First-principles data

| compound | space group | case | method | remark | result |
|---|---|---|---|---|---|
| Fe$_5$Cr$_3$ | No. 65 | (001) biaxial strain, ε = -2% | DFT (r2SCAN) | doubtful | density of states within about 0.2 eV of the Fermi level 0.972 states/eV per atom; spin polarisation near the Fermi level -24.35 %; largest spin moment on one atom 2.233 μB |
| Ta$_2$K$_2$Se$_3$S | No. 156 | - | DFT-PBEsol | - | elastic constant C13 34.45 GPa; elastic constant C33 140.6 GPa; elastic constant C44 41.42 GPa; Poisson's ratio (Hill average) 0.234; longitudinal speed of sound in a polycrystal 4.346 km/s; transverse speed of sound in a polycrystal 2.563 km/s |